Calculated properties

Mo interstitial in a-Ge2As3Se5, q = +1, cell-to-cell mean | DD-PBE0 on r2SCAN geometries (remark: not checked against measurements; a learned potential made the glass; the guest binds to a flaw of the glass in some cells) | barrier to migrate 10 Å from its lowest site 1.97 eV
amorphous InGaO_x (In/Ga = 1/5), Ga atom (bonded to 5 O; to 4 O without the defect; 3.76 Å from the defect) at an O vacancy with two H 4.0 and 5.8 Å away (charge +2; as one H on metal and a hydroxyl; the missing O was bonded to 3 Ga; the metals nearest to the vacant site are Ga at 2.1 Å, Ga at 2.2 Å, Ga at 2.6 Å, Ga at 2.8 Å and Ga at 3.0 Å) | r²SCAN (remark: not checked against measurements; a learned potential made the glass; includes a lasting rearrangement of the glass; without the cell's charged background, about 0.2 eV higher per unit of positive charge; with the core hole its sign may differ) | initial-state Ga 1s binding-energy shift (relative to its element's mean in the defect-free film) -0.08 eV | initial-state Ga 1s binding-energy shift (relative to the same atom without the defect) -0.06 eV
amorphous GaZnO_x (Ga/Zn = 1/2), O atom (bonded to 2 Ga and 1 Zn; 3.33 Å from the defect) at an O vacancy holding one H (charge -1; as H on metal; the missing O was bonded to 4 Zn; nearest metals Zn at 1.8 Å, Zn at 1.8 Å, Zn at 2.0 Å, Zn at 2.2 Å and Ga at 3.1 Å) | HSE06 on r2SCAN geometries (remark: such values missed their lab check; a learned potential made the glass; it may ionize in a larger cell; metals trap two of the electrons, and in HSE06 such forms are almost never as stable as charge +1) | quadrupole coupling C_Q of ¹⁷O 5.33 MHz
SiH3(NMe2) adsorbed on AlN(0001), with OH on three in four of the top Al atoms and H2O on the rest, coverage 1.00 per nm², reacted: SiC2H10N (with H from the surface, unbound) | RPBE-D3//r2SCAN+rVV10 (remark: not checked against measurements; the slab has an unscreened polarization field; the surface is metastable, as it has a lower form; other products may be lower) | reactive adsorption energy from the gas (negative if exothermic) -0.54 eV
wurtzite GaN (P63mc), W on the Ga site (W_Ga), charge +2, spin 1/2, about Cs symmetry, nucleus: Ga with 4 N at 1.91 to 2.06 Å, 3.2 Å from the atom with the most spin, mean of 2 alike | r2SCAN on HSE06 geometries (remark: the isotropic part lacks core polarization; in a test radical the isotropic part was over 25% off the all-electron value) | isotropic ⁶⁹Ga hyperfine coupling a 35.6 MHz | axial ⁶⁹Ga hyperfine coupling b (A∥ = a + 2b) 1.24 MHz
orthorhombic IrSi (Pnma), vacancy-assisted Pt migration, replacing silicon, paired with a silicon vacancy, b the shortest and c the longest axis | r²SCAN (remark: not checked against measurements; an upper bound; activation energies built on it missed their lab check) | migration barrier (along [010]) 0.79 eV | upper bound on the migration barrier (in all three dimensions) 1.98 eV | top of the highest hop in which the guest moves (above the lowest guest-vacancy pair) 0.25 eV
dried amorphous SiO2, with strained, exposed Si and 1.4 free OH per nm², C atom (in C6H16HfN2; bonded to 3 H and N; C-N 1.47 Å) of reacted Hf(NEtMe)4 (split into C6H16HfN2 (on O and Si) and 2 × C3H8N (on Si)), coverage 0.69 per nm² | r2SCAN ΔSCF on r2SCAN+rVV10 geometries (remark: not checked against measurements; one small patch, and a learned potential made the glass; the surface is metastable, as it has a lower form; other products may be lower) | core-level C 1s binding-energy shift (relative to C bonded to 3 H and N in gaseous Hf(NEtMe)4, a mean over 4 such atoms) -0.17 eV | initial-state part of the C 1s shift (relative to C bonded to 3 H and N in gaseous Hf(NEtMe)4, a mean over 4 such atoms) 0.51 eV | final-state (screening) part of the C 1s shift (relative to C bonded to 3 H and N in gaseous Hf(NEtMe)4, a mean over 4 such atoms) -0.68 eV
Lu on Mo's site in free-standing monolayer 2H-MoS2 | rev-vdW-DF2 (remark: a lower bound, as the guest's own compounds aren't counted; not checked against measurements) | formation energy when neutral (Mo-rich, with Lu from hcp Lu) 0.97 eV | formation energy when neutral (S-rich, with Lu from hcp Lu) -1.70 eV
monoclinic HfO2 (P21/c), Ta on the Hf site paired with Zr on the Hf site (Ta_Hf–Zr_Hf), charge 0, spin 1/2, about C1 symmetry, nucleus: Hf with 7 O at 2.04 to 2.25 Å, 3.42 Å from the atom with the most spin | r2SCAN on HSE06 geometries | net spin on the atom (in its Voronoi cell) 0.011 electrons
zinc blende CdTe, Pd interstitial (Pd_i) | G₀W₀@r2SCAN + r2SCAN+rVV10 relaxation energies (remark: a lower state may be missing; spin-orbit coupling matters here, and is left out; less sure for a partly filled d or f shell; not converged with the cell's size; not checked against measurements) | transition level above valence band (+1/0) 0.36 eV
bare Cu2O(111), C atom (in C4H10Ga; bonded to 3 H and C; one of 2 alike) of reacted GaEt3 (split into C4H10Ga (on O) and C2H5CuO (with CuO from the slab, with no bond to the surface)), coverage 0.81 per nm² | r2SCAN+rVV10 (remark: another termination may be more stable; the surface is metastable, as it has a lower form; includes a rearrangement of the slab; other products may be lower) | shortest bond length C-H 1.09 Å | longest bond length C-H 1.10 Å | bond length C-C 1.53 Å | height above the adsorbate-free surface's top heavy atom 1.9 Å
zinc-blende GaAs (F-43m), As on Ga's site next to Ga on As's site, charge -1, spin 1/2, about C3v symmetry, nucleus: Ga with 4 As at 2.44 to 2.46 Å, 2.46 Å from the atom with the most spin, mean of 6 alike | DD-PBE0 on HSE06 geometries (remark: this charge is never the stable one; rough, as it's sensitive to the k-mesh; the isotropic part lacks core polarization) | isotropic ⁶⁹Ga hyperfine coupling a 43.1 MHz | axial ⁶⁹Ga hyperfine coupling b (A∥ = a + 2b) 2.56 MHz
cubic RhAl (Pm-3m), Nb on the Rh site (Nb_Rh) | r²SCAN (remark: not checked against measurements) | solution energy (against bulk Nb and bulk Rh) 3.04 eV
V_O near the SiO2/Si0.75Ge0.25(110) interface, Si0.75Ge0.25 strained to Si, 4.3 Å from interface 1 in a-SiO2, coordinated by 2 Si | TASK (remark: one site in one model; the same calculation in HSE06 missed its lab check) | effective correlation energy U (charge +1) -2.43 eV
clean NiSi(010) (Pnma setting, b the shortest axis), C atom (bonded to H and 2 C; one of 4 alike) of intact adsorbed benzotriazole, adsorbate coverage of 0.89 per nm² | RPBE ΔSCF on r2SCAN+rVV10 geometries (remark: not checked against measurements; the thin slab distorts; the surface is metastable, as it has a lower form) | core-level C 1s binding-energy shift (relative to C bonded to H and 2 C in gaseous benzotriazole, a mean over 4 such atoms, after adding the adsorbate-free surface's work function) -1.47 eV
reaction of adsorbed H2O2 with adsorbed Cl to give adsorbed OOH and adsorbed HCl on Ir(111) pre-covered with 7.8 Cl atoms per nm², slab area 1.03 × 10⁻¹⁴ cm² per cell | harmonic transition-state theory on RPBE//rev-vdW-DF2 (remark: the layer rearranges into a higher form than its reference, and a lower one may exist; the barrier may be too high, as the path starts above the reactants' lowest state; the saddle has no imaginary mode on a rigid slab; the search may have missed a lower arrangement of the layer; the saddle is mainly another motion than the bond's breaking; may be too fast, as any rise to the separated fragments isn't counted; a reactant or product has no intact minimum) | log10 of the forward rate constant in s⁻¹ (200 °C, per site at unit coverages) 0.4 | log10 of the forward rate constant in s⁻¹ (300 °C, per site at unit coverages) 2.5 | log10 of the forward rate constant in s⁻¹ (400 °C, per site at unit coverages) 4.0